Task: estimate the optB88-vdW result for indium sesquioxide [No. 62] (remark: doubtful: it includes the strain energy of another functional's geometry).
Answer: total energy with respect to the Ia-3 structure 208.3 meV atom⁻¹